First-principles data

gas-phase oxidative addition of SiH₄ to Mo(CO)₅ to form MoH(SiH₃)(CO)₅
functional: transition-state theory with Eckart tunneling on ωB97M-V//ωB97X-D3(BJ)
remark: this method missed its lab check on rates; a far lower saddle may exist; may be far slower at low pressure
base-10 logarithm of the limiting high-pressure rate constant k∞ in cm³ molecule⁻¹ s⁻¹ at 100 °C: -15.7
base-10 logarithm of the limiting high-pressure rate constant k∞ in cm³ molecule⁻¹ s⁻¹ at 200 °C: -15.1
base-10 logarithm of the limiting high-pressure rate constant k∞ in cm³ molecule⁻¹ s⁻¹ at 300 °C: -14.6
base-10 logarithm of the limiting high-pressure rate constant k∞ in cm³ molecule⁻¹ s⁻¹ at 400 °C: -14.2

the gas-phase ligand exchange Rh(acac)(cod) + SiH2Cl2 → Rh(cod)Cl + SiH2ClOC(CH3)(CHC(CH3)(O)), acac: acetylacetonate, cod: 1,5-cyclooctadiene
functional: transition-state theory with Eckart tunneling on PBE0-D3(BJ)//ωB97X-D3(BJ)
remark: not checked against measurements
base-10 logarithm of the limiting high-pressure rate constant k∞ in cm³ molecule⁻¹ s⁻¹ at 100 °C: -23.2
base-10 logarithm of the limiting high-pressure rate constant k∞ in cm³ molecule⁻¹ s⁻¹ at 200 °C: -21.6
base-10 logarithm of the limiting high-pressure rate constant k∞ in cm³ molecule⁻¹ s⁻¹ at 300 °C: -20.6
base-10 logarithm of the limiting high-pressure rate constant k∞ in cm³ molecule⁻¹ s⁻¹ at 400 °C: -19.8